DFT results

Zr3MoN4 [P-6m2], (11-20)-oriented surface, 7.8 Å thick; DFT-PBE; theoretical energy band gap: 0.00 eV